{"compound": "TiAl deposited on InAlP2(001)", "method": "r²SCAN", "specific interfacial energy [J/m2]": -0.132}
{"compound": "Sn on Si(110)", "method": "r²SCAN", "specific interfacial energy [J/m2]": 0.574}
{"compound": "Ru deposited on GaP(100)", "method": "r²SCAN", "specific interfacial energy [J/m2]": 1.17}
{"compound": "Y3Si5 deposited on InP(110)", "method": "r²SCAN", "specific interfacial energy [J/m2]": -0.0790}